Calculated properties

N₂H₄ adsorbate on ruthenium (101̄5) with ethylbenzene preadsorbed at an areal density of 1.8 nm⁻², 1.69 nm² cell, PhEt: ethylbenzene; r2SCAN+rVV10//rev-vdW-DF2 (remark: the same calculation in rev-vdW-DF2 missed its lab check on clean surfaces; the clean surface's cell may differ in width); adsorption energy relative to that on the clean surface (positive = destabilized): 0.70 eV
the reaction Al(dmap)Cl2* → Al(dmap)Cl* + Cl* on Al/Cu-terminated θ-CuAl2(101), dmap: 1-dimethylamino-2-propoxide; rev-vdW-DF2 (remark: this method missed its lab check); barrier height from the adsorbed reactant to the transition state: 0.36 eV; energy of the activated complex relative to the reactant in the gas phase: -1.32 eV
Al-doped GaP (F-43m, 7.7×10²⁰ cm⁻³, 3.12% of Ga sites substituted), periodically doped with neutral impurities, r2SCAN cell parameters from before doping, excluding SOC; r2SCAN (remark: not checked against measurements); relative conduction band velocity at E_F assuming one electron per dopant (doped over undoped, with the dopant-array band-folding correction): 1; unfolded conduction-band spectral weight at the Fermi level expected for one electron per dopant: 99 %; site-projected CB weight on Al (at the filling level for 1 electron/dopant): 1.1 %; contribution of the replaced host atom to the conduction band before doping, at the Fermi level for one electron per dopant: 1.9 %
InF3(01-12), ligand transfer F* + Ga(NMe2)3 → NMe2* + GaF(NMe2)2, which hands NMe2 to a top In atom (originally bonded to 6 F), 1.17 nm² cell; HSE06-D3(BJ)//r2SCAN+rVV10 (remark: not checked against measurements; a structure isn't fully relaxed; its electronic state is in doubt; the product has a lower form); E_rxn, isolated reactants to isolated products: 1.19 eV; product desorption energy: 3.33 eV
cubic scandium oxide (Ia3̄, cubic), migration of the S interstitial, path: the lowest for long-range travel, charge +2; HSE06 (remark: a rival form or path lies close; not checked against measurements); migration volume ΔV_m = ∂E_m/∂P: -1.3 Å3; rate of change of the diffusion barrier with equibiaxial tensile strain in the (001) plane, lowest value over orientations: -146 meV/%; maximum ∂E_m/∂ε_biax over orientations, (001) plane, tensile strain positive: 281 meV/%; min. dE_m/dε over orientations (uniaxial stress ∥ [110], tensile ε > 0): -72 meV/%; maximum strain derivative of the migration barrier over orientations, uniaxial stress along [110] (tensile strain positive): 109 meV/%
H2C2O4-mediated scission of the Ti–O bond of the TiO₂ cluster model Ti(OH)₃-OTi(OH)₃ in water, 1 M etchant, 3 more waters treated explicitly, bond from the metal to the incoming group forms first; PBE0-D3(BJ)/SMD//B3LYP-D4 (remark: this method missed its lab check; includes the metal's uptake of water; the metal may hold too few waters; forms with a further bridge, which can be much lower, were left out); complexation free energy at 25 °C (reactant complex minus separated reactants): -10.0 kJ/mol; first transition-state free energy referenced to the reactants at infinite separation (titanium–oxygen bond formation, 25 °C): 4.9 kJ/mol; G_rel of the 1st intermediate (intact bond, new metal-bound group other than H2O, T = 25 °C, referenced to separated reactants): -20.2 kJ/mol; free energy of intermediate 2, with the bond unbroken and a new non-aqua ligand on the metal centre, relative to the isolated reactants at 25 °C: -62.8 kJ/mol; free energy of the third transition state (Ti-O bond breaking) with respect to the isolated reactants at 25 °C: -5.7 kJ/mol; relative free energy of the product complex (PC) at 25 °C, with the sum of the isolated reactants set to zero: -39.9 kJ/mol
MoSi₂(s) growth from the gas-phase reactants MoBr₄ + 3 SiH₃Cl with SiBr₄, 3 H₂ and 3 HCl as gaseous by-products; CCSD(T) with measured sublimation enthalpies and rev-vdW-DF2's formation energy of the solid; ΔH(298 K) of reaction: -2.87 eV
aqueous cleavage of the Si-O bond of Si((CH2)3NH2)(OH)2-OSiH3 (a cluster model of a low-k film or a silane's monolayer) by water (helped by H3PO4), associative pathway, 3 additional explicit waters, etchant concentration 1 mol/L; LC-ωPBE-D3(BJ)/SMD//B3LYP-D4 (remark: this method missed its lab check); complexation free energy at 25 °C (reactant complex minus separated reactants): -27.8 kJ/mol; Gibbs free energy change for forming the intermediate adduct from the separated reactants at 25 °C: 33.7 kJ/mol; G_rel of transition state 2 (H transfer and Si–O bond rupture, 25 °C, zero at the isolated reactants): 36.7 kJ/mol; relative free energy of the product complex (PC) at 25 °C, with the sum of the isolated reactants set to zero: -19.3 kJ/mol
Q³ α-cristobalite SiO₂(101) surface (4.9 SiOH nm⁻²), band of the bend of CH bonded to two C and Hf (mixed with the C-C stretch of CH bonded to two C and Hf; the 2nd highest in wavenumber of 7 such; 2 modes per cell) at the reacting site after the step O-H* + Hf(MeCp)2Me(OMe) → O-Hf(MeCp)Me(OMe)* + MeCpH, slab model with a cell area of 1.6 nm²; r2SCAN+rVV10 (remark: the product may have lower forms); assigned motion's contribution to the vibrational band: 53 %
aqueous Si–N bond cleavage in Si(NHSiH₃)₂F-NHSiH₃ (Si3N4 cluster model) by H2O with the assistance of H₂SO₄, associative mechanism, not the lowest pathway located, 3 additional explicit waters, preformed etchant complex at 1 mol/L; ωB97M-V/C-PCM//B3LYP-D4 (remark: this method missed its lab check; rough, as a constrained structure stands in for a saddle; ωB97M-V's Si-N barriers are far below those from measured etch rates); effective activation Gibbs energy at 25 °C (maximum rise above the lowest preceding minimum, reactants included): 49.5 kJ/mol
the reaction Mo(N(CH3)2)4(g) + 2 CH3CH2I(g) → Mo(s) + HN(CH3)2(g) + 2 CH2CHI(g) + 2 C2H6(g) + 2 CH2NH(g) + NH3(g); ωB97M(2) with measured sublimation enthalpies (remark: the same calculation in ωB97M-V missed its lab check); ΔH(298 K) of reaction: 1.31 eV
adsorbate-free Pt(111), Ga atom (in C2H6Ga; bonded to 2 C, and to 3 Pt of the surface) of the adsorbed product of the step GaMe3 → GaMe2* + Me*, surface coverage 0.94 nm⁻²; PBEsol ΔSCF on r2SCAN+rVV10 geometries (remark: not checked against measurements; the program warned about the relaxation's electronic state; the product may have lower forms); work-function-corrected Ga 2p3/2 core-level shift relative to Ga bonded to 3 C in gaseous GaMe3 (adsorbate-free surface Φ added): -1.42 eV
diffusion of the Ni self-interstitial along the coincidence interface of Si-terminated NiSi2(111) with O-terminated α-quartz SiO2(0001), 7:4 surface unit cells, twist angle 19.1°, in-plane strain in SiO₂ of 2.4% and 2.4%; r2SCAN (remark: this method missed its lab check; an idealized interface); defect segregation energy with respect to bulk NiSi₂ (negative = bound): -1.65 eV
gas-phase DEA channel LaCl₃(py) + e⁻ → LaCl₃⁻ + py, py: pyridine; PBE0-D3(BJ)//ωB97X-D3(BJ) (remark: not checked against measurements); E_th (thermochemical, 0 K): -0.08 eV
gaseous MgCp(CF3), name: (cyclopentadienyl)(trifluoromethyl)magnesium; binary-encounter-Bethe (BEB) theory on G0W0 levels//ωB97X-D3(BJ) (remark: not checked against measurements); electron-impact ionisation rate coefficient for Maxwellian electrons at kT = 2 eV: 4.5e-16 m³/s; electron-impact ionisation rate coefficient for Maxwellian electrons at kT = 3 eV: 3.5e-15 m³/s; electron-impact ionisation rate coefficient for Maxwellian electrons at kT = 5 eV: 2.2e-14 m³/s; electron-impact ionisation rate coefficient for Maxwellian electrons at kT = 10 eV: 1.2e-13 m³/s
MoCl₄* + Si* → MoCl₃* + SiCl* on Si-terminated Mo₃Si(110) with a Si precoverage of 8.9 per nm², periodic surface cell of 1.35 square nanometres; RPBE//rev-vdW-DF2; energy barrier measured from the isolated adsorbed reactants: 0.62 eV; ΔE_TS relative to the clean surface (gas-phase reference for both): 1.41 eV
C-site vacancy in the interface region of Al₂O₃ on a 4H-SiC(0001) substrate, SiC side of interface 1 between Si-face 4H-SiC(0001) and Al₂O₃, depth 4.0 Å, site with bonds to 4 Si; HSE06 (remark: one site in one model; this method missed its lab check; includes rebonding); optical charge-transition level from charge -1 to -2, relative to the 4H-SiC VBM: 3.57 eV; Franck-Condon shift in the final state of the -1 → -2 charge transition: 0.76 eV; optical charge-transition level from charge -2 to -1, relative to the 4H-SiC VBM: 2.11 eV; Franck-Condon shift in the final state of the -2 → -1 charge transition: 0.70 eV; ΔQ between the relaxed geometries of charge states -1 and -2: 6.2 amu^½ Å
monoclinic HfO2 (P21/c), Nb on Hf's site next to Y on Hf's site, charge +1, spin 1/2, about C1 symmetry, nucleus: Y with 7 O at 2.16 to 2.37 Å, part of the defect, 2.37 Å from the atom with the most spin; r2SCAN on HSE06 geometries; ∫(ρ↑ − ρ↓) dV over the atom's Voronoi cell: -0.005 electrons
amorphous InGaZnO_x (In/Ga/Zn molar ratio 2/3/1), O atom (of a hydroxyl; neighbours Zn at 2.01 Å (which has 5 O), Ga at 2.16 Å (5 O), In at 2.31 Å (5 O); H at 0.967 Å; 0.97 Å from the defect) at interstitial H (charge -1; as a hydroxyl; nearest metals Zn at 2.4 Å, In at 2.5 Å, In at 2.5 Å, Ga at 2.7 Å and Ga at 2.7 Å); r2SCAN (remark: such values missed their lab check; a learned potential made the glass; metals trap two of the electrons, and in HSE06 such forms are almost never as stable as charge +1); oxygen-17 quadrupolar coupling C_Q: -6.71 MHz; η_Q: 0.29
a free-standing (0001) film of 6 cation layers cut from wurtzite (P63mc) ZnO, 2×2 cell, with 4 × (Cl⁻ added on the positive face and H⁺ added on the negative face) per 36 Å² cell; r2SCAN+rVV10 (remark: not checked against measurements); average bond distance in metal layer 1 counting from the positively polarised surface: 2.097 Å; average bond distance in metal layer 2 counting from the positively polarised surface: 1.971 Å; average bond distance in metal layer 3 counting from the positively polarised surface: 1.971 Å; average bond distance in metal layer 4 counting from the positively polarised surface: 1.971 Å; average bond distance in metal layer 5 counting from the positively polarised surface: 1.972 Å; average bond distance in metal layer 6 counting from the positively polarised surface: 2.015 Å
Cd-substituted AlAs (F-43m, Al-site dopant fraction 6.25%, dopant concentration 1.4×10²¹ cm⁻³), periodically doped with neutral impurities, r2SCAN cell parameters from before doping, excluding SOC; HSE06 on r2SCAN geometries (remark: this method missed its lab check); calculated ΔE_g (undoped host, same hole density, jellium background): 0.020 eV; m*_h,opt of the undoped host at matched carrier density with jellium compensation: 0.554 m₀; unscreened plasma energy of the undoped host at the same hole concentration with a jellium background: 1.84 eV
CpCo(CO)2/purge/Al(CH₃)₂Cl/purge/H₂/purge cycle for thermal CoAl ALD on the Al/Co-terminated CoAl(110) substrate, doses: 10 Pa for 2 s then 100 Pa for 10 s then 100 Pa for 10 s, with 5 s purges; a mean-field microkinetic model on r2SCAN+rVV10//rev-vdW-DF2 (worse than guessing on published processes) (remark: this model missed its lab check; the model has no sink for the precursor's carbon, so any that stays limits growth; the slab's lower magnetic state isn't used; no growth of CoAl, with solid Al2O3 favoured; that may be false, as this functional puts deposition too far uphill; not yet steady); net per-cycle Al growth at 100 °C: 0.00 atoms/nm²
ruthenium impurity at the CSL Σ3 (112)[11̄0] symmetric tilt boundary in face-centred cubic iridium, solute concentration at the boundary of 1 atom/0.72 nm²; r2SCAN (remark: only its sign was checked against measurements); effect of solute on work of separation, per solute atom, Rice-Wang (positive = cohesion-enhancing, negative = embrittling), ground-state solute site on either fracture surface: -0.07 eV; solute-induced change in work of separation, with the solute at its most stable site on either fracture surface: -0.02 J/m²
amorphous ZrO2 on amorphous Al2O3, O atom (bonded to 2 Al at 1.80 to 2.07 Å and 1 Zr at 2.07 Å; 3.0 Å from the defect's centre; 0.9 Å into the amorphous Al2O3 from the interface) at interstitial H (charge -1; 3.1 Å into the amorphous Al2O3 from the interface) in a stack; r2SCAN ΔSCF on HSE06 geometries (remark: atoms' shifts narrowly missed their lab check; one small model of the interface; includes a wider rearrangement of the stack; includes this model's interface dipole); O 1s BE shift (reference: mean peak position inside the amorphous ZrO₂, defect absent): 0.50 eV
zircon (ZrSiO₄), Ta interstitial; r2SCAN with HSE06 band edges (remark: a lower state may be missing; spin-orbit coupling matters here, and is left out; less sure for a partly filled d or f shell; the carriers may be the host's own; a charge may not be stable; the host's gap may be too narrow); triple acceptor level (2-/3-) above E_v: 5.96 eV; triple acceptor level (2-/3-) below E_c: 0.49 eV
copper (Fm3̄m, cubic), ordered alloy with zirconium at a site fraction x = 1/16 on the copper sublattice, neutral Cu15Zr cell of symmetry Fmmm; r2SCAN; average cell edge a reduced to the host unit cell: 3.649 Å
an extra Ga atom in amorphous HfO2, mean over cells' lowest sites; r2SCAN (remark: not checked against measurements; a learned potential made the glass); transition level (3+/+) above E_v: 2.83 eV
hafnium nitride (Fm3̄m, cubic); r2SCAN (remark: not checked against measurements); area-normalized bulk ballistic conductance G_bal/A along [101̄] at 300 K: 1.15 ×10¹⁵ S/m²
interstitial Si in the subsurface of Al/Ru-terminated RuAl(110), energetically most favourable site 2.15–4.3 Å into the slab, at 1.3 Si atoms per square nanometre; rev-vdW-DF2 (remark: this method missed its lab check on pure metals; metastable, as a structure with a displaced host atom lies over 1 eV lower); absorption energy (Si taken from solid Si, negative if exothermic): 3.81 eV; ΔE relative to on-surface Si: 4.92 eV
Se-site-doped 2H-WSe₂ (P63/mmc) with an atomic ratio Br/(Se + Br) of 2.08% (6.7×10²⁰ cm⁻³), periodically doped bulk layered solid, neutral dopants, cell held at the pristine r2SCAN+rVV10 size and shape, no spin-orbit interaction; LAK on r2SCAN+rVV10 geometries (remark: the same calculation in HSE06 missed its lab check; the sampled k-points may miss some valleys); electron optical mass in the jellium-doped pure host at equal carrier density: 0.567 m₀; Drude plasma frequency of the pristine host with the same electron concentration and a uniform compensating background: 1.28 eV
sphalerite zinc selenide, pair made of Zn-site In and Se-site Cl, lowest-energy configuration for each charge state; DD-r2SCAN (remark: not checked against measurements); minimum principal component of the elastic dipole tensor for q = 0 (positive = expansive): -1.0 eV; middle principal value of the elastic dipole tensor P_ij at q = 0 (positive = expands the crystal): 6.7 eV; maximum eigenvalue of the elastic dipole tensor P_ij for q = 0 (positive = expansive): 8.6 eV
osmium (P6₃/mmc, hexagonal), N interstitial, most favorable site, N 4-fold coordinated to Os, μ_N referenced to NH₃ consumed and H₂ formed; PBEsol on rescaled r2SCAN geometries (remark: the same calculation in r2SCAN missed its lab check on heats of solution); energy of solution ΔE_sol (ZPE not included): 4.29 eV; solution energy with zero-point vibrational energy (ZPVE) evaluated at the r2SCAN level: 3.93 eV